Computed values

At the ωB97M-V//r2SCAN+rVV10 level, the reaction O-H* + HfCp2Me2 → O-Hf(C5H5)2Me* + CH4 (HfCp2Me2 = bis(cyclopentadienyl)dimethylhafnium) at a full inhibitor layer of bis(dimethylamino)dimethylsilane (bound by SiMe2(NMe2)2 + H* → SiC4H12N* + C2H7N; 2.1 per nm²) on amorphous SiO2 with 4.1 OH per 100 Å² of surface (1.45 nm² surface unit cell) (remark: not checked against measurements; one patch of a glass that a learned potential made; the slab has a lower form) shows an energy of the transition state with respect to the separated reactants of 0.49 eV, an activation barrier relative to the adsorbed state of 1.46 eV, a TS energy on the inhibited surface relative to that on the uninhibited surface, each at its best site of 1.15 eV, a reaction energy with the products still adsorbed, referenced to the separated reactants of -1.36 eV and an overall reaction energy, separated reactants to separated products of -1.87 eV. At the optB88-vdW//r2SCAN+rVV10 level, the reaction [C2H5O]* + MoO2Cl2 → Cl* + [C2H5O]MoO2Cl at a full inhibitor layer of ethanol (bound by EtOH + OH* → C2H5O* + H2O; 5.9 per nm²) on amorphous HfO2 with 6.7 OH per 100 Å² of surface (1.19 nm² surface unit cell) (remark: not checked against measurements; from a constrained structure, not a true saddle; one patch of a glass that a learned potential made; the constraint may raise the top) shows an energy of the transition state with respect to the separated reactants of -0.20 eV and an activation barrier relative to the adsorbed state of 0.50 eV. According to rev-vdW-DF2//r2SCAN+rVV10, the reaction [C5HF6O2]* + Ru(tmm)(CO)3 → [C5HF6O2]Ru(tmm)(CO)2* + CO (Ru(tmm)(CO)3 = tricarbonyl(trimethylenemethane)ruthenium) at a full inhibitor layer of hexafluoroacetylacetone (enol) (bound by Hhfac + NH2* → C5HO2F6* + NH3; 1.7 per nm²) on non-crystalline Si3N4 with 4.3 surface NH2 and 4.3 surface NH per square nanometer (1.16 nm² surface unit cell) (remark: not checked against measurements; its edge-sharing tetrahedra may be unusually reactive; one patch of a glass that a learned potential made; the slab has a lower form) has an energy of the transition state with respect to the separated reactants of 1.78 eV, an activation barrier relative to the adsorbed state of 2.21 eV, a reaction energy with the products still adsorbed, referenced to the separated reactants of 1.39 eV and an overall reaction energy, separated reactants to separated products of 1.39 eV. At the optB88-vdW//r2SCAN+rVV10 level, the reaction Ru(PhEt)(Et-chd) → Ru(PhEt)* + Et-chd* (Ru(PhEt)(Et-chd) = (1-ethyl-1,4-cyclohexadiene)(ethylbenzene)ruthenium) at a full inhibitor layer of bis(dimethylamino)dimethylsilane (bound by SiMe2(NMe2)2 → SiC6H17N2* + ½ H2; 1.9 per nm²) on clean Ru(0001) (1.57 nm² surface unit cell) (remark: not checked against measurements; a higher saddle may lie on the way; from a constrained structure, not a true saddle; the inhibitors move aside, over an unknown barrier) shows an energy of the transition state with respect to the separated reactants of 2.35 eV, an activation barrier relative to the adsorbed state of 3.33 eV and a TS energy on the inhibited surface relative to that on the uninhibited surface, each at its best site of 4.17 eV. According to optB88-vdW//r2SCAN+rVV10, the reaction [S]* + HfCp2Me2 → Me* + [S]Hf(C5H5)2Me* (HfCp2Me2 = bis(cyclopentadienyl)dimethylhafnium) at a full inhibitor layer of butanethiol (bound by BuSH → C4H9* + S* + ½ H2; 2.7 per nm²) on bare W(110) (1.48 nm² cell) (remark: not checked against measurements; from a constrained structure, not a true saddle) has an energy of the transition state with respect to the separated reactants of 0.48 eV and an activation barrier relative to the adsorbed state of 1.44 eV. At the HSE06-D3(BJ)//r2SCAN+rVV10 level, the reaction [C4H9O3P]H* + HfCl4 → [C4H9O3P]HfCl3* + HCl at a full inhibitor layer of butylphosphonic acid (bound by BuPO3H2 + OH* → PC4H10O3* + H2O; 5.4 per nm²) on amorphous Al2O3 with 7.2 OH per 100 Å² of surface (1.11 nm² surface unit cell) (remark: not checked against measurements; from a constrained structure, not a true saddle; one patch of a glass that a learned potential made; the reference layer relaxed to a lower form; the slab has a lower form; the top may be a constrained point on the way into the layer) shows an energy of the transition state with respect to the separated reactants of 0.29 eV.